First-principles data

Experiment gives ZnS (F-43m) a linear thermal expansion coefficient of 7 10⁻⁶/K (m-ZnS grade). According to DFT (r2SCAN), zinc sulfide (P3m1, #156) has an average linear TEC at T = 200 K of 6.1 ppm/K, an average linear TEC at T = 300 K of 7.4 ppm/K, an average linear TEC at T = 400 K of 7.9 ppm/K, an average linear TEC at T = 500 K of 8.2 ppm/K, an average linear TEC at T = 700 K of 8.4 ppm/K and an average linear TEC at T = 1000 K of 8.5 ppm/K.
According to DFT (r2SCAN), AlB2-type ZrB2 (P6/mmm) has an average linear TEC at T = 1000 K of 7.4 ppm/K and an average linear TEC at T = 1300 K of 7.5 ppm/K.
According to r2SCAN+U, kagome-staircase manganese orthovanadate has an average linear TEC at T = 1000 K of 9.7 ppm/K.
At the r2SCAN+U+rVV10 level, vanadyl molybdate (P4/n, #85) shows an average linear TEC at T = 100 K of 12.4 ppm/K, an average linear TEC at T = 200 K of 18.4 ppm/K and an average linear TEC at T = 300 K of 20.0 ppm/K.
At the DFT (r2SCAN) level, BaLaAlO4 (P212121) shows an average linear TEC at T = 100 K of 6.9 ppm/K, an average linear TEC at T = 200 K of 9.6 ppm/K, an average linear TEC at T = 300 K of 10.7 ppm/K, an average linear TEC at T = 400 K of 11.3 ppm/K, an average linear TEC at T = 500 K of 11.6 ppm/K and an average linear TEC at T = 700 K of 12.0 ppm/K.
According to DFT (r2SCAN), delafossite silver gallium oxide (R3̄m, #166) has an average linear TEC at T = 1000 K of 9.9 ppm/K and an average linear TEC at T = 1300 K of 10.0 ppm/K.
According to DFT (r2SCAN), Gd4Zr3O12 (P-1) has an average linear TEC at T = 100 K of 2.6 ppm/K, an average linear TEC at T = 200 K of 5.4 ppm/K, an average linear TEC at T = 300 K of 6.7 ppm/K, an average linear TEC at T = 400 K of 7.3 ppm/K, an average linear TEC at T = 500 K of 7.7 ppm/K and an average linear TEC at T = 700 K of 8.0 ppm/K.
According to DFT (r2SCAN), Sc₃GaO₆ (R3̄, #148) has an average linear TEC at T = 100 K of 1.7 ppm/K, an average linear TEC at T = 200 K of 5.0 ppm/K, an average linear TEC at T = 300 K of 6.8 ppm/K, an average linear TEC at T = 400 K of 7.7 ppm/K, an average linear TEC at T = 500 K of 8.1 ppm/K and an average linear TEC at T = 700 K of 8.6 ppm/K.
According to DFT (r2SCAN), Nb₃Al₂N (P4₁32, #213) has an average linear TEC at T = 1000 K of 7.9 ppm/K and an average linear TEC at T = 1300 K of 8.0 ppm/K.
At the DFT (r2SCAN) level, triclinic CaSi₂O₅ shows an average linear TEC at T = 100 K of 3.5 ppm/K, an average linear TEC at T = 200 K of 6.7 ppm/K, an average linear TEC at T = 300 K of 8.3 ppm/K, an average linear TEC at T = 400 K of 9.2 ppm/K, an average linear TEC at T = 500 K of 9.7 ppm/K and an average linear TEC at T = 700 K of 10.2 ppm/K.
At the DFT (r2SCAN) level, sillenite Bi₁₂TiO₂₀ shows an average linear TEC at T = 100 K of 13.2 ppm/K, an average linear TEC at T = 200 K of 16.1 ppm/K, an average linear TEC at T = 300 K of 17.2 ppm/K, an average linear TEC at T = 400 K of 17.7 ppm/K, an average linear TEC at T = 500 K of 18.0 ppm/K and an average linear TEC at T = 700 K of 18.2 ppm/K.
According to DFT (r2SCAN), cubic tantalum carbide has an average linear TEC at T = 1000 K of 7.5 ppm/K and an average linear TEC at T = 1300 K of 7.6 ppm/K.
According to DFT (r2SCAN), chalcopyrite zinc germanium nitride has an average linear TEC at T = 100 K of 1.1 ppm/K, an average linear TEC at T = 200 K of 3.0 ppm/K, an average linear TEC at T = 300 K of 4.4 ppm/K, an average linear TEC at T = 400 K of 5.3 ppm/K, an average linear TEC at T = 500 K of 5.8 ppm/K and an average linear TEC at T = 700 K of 6.3 ppm/K.
According to DFT (r2SCAN), MnFe15 (Pm-3m) has an average linear TEC at T = 1000 K of 14.7 ppm/K and an average linear TEC at T = 1300 K of 15.0 ppm/K.
According to DFT (r2SCAN), WRu7 (P-6m2) has an average linear TEC at T = 100 K of 3.6 ppm/K, an average linear TEC at T = 200 K of 5.5 ppm/K, an average linear TEC at T = 300 K of 6.1 ppm/K, an average linear TEC at T = 400 K of 6.3 ppm/K, an average linear TEC at T = 500 K of 6.4 ppm/K and an average linear TEC at T = 700 K of 6.6 ppm/K.
At the r2SCAN+rVV10 level, CdIn₂SnAs₄ (I4̄2m, #121) shows an average linear TEC at T = 100 K of 2.0 ppm/K, an average linear TEC at T = 200 K of 4.3 ppm/K, an average linear TEC at T = 300 K of 4.9 ppm/K, an average linear TEC at T = 400 K of 5.2 ppm/K, an average linear TEC at T = 500 K of 5.3 ppm/K and an average linear TEC at T = 700 K of 5.4 ppm/K.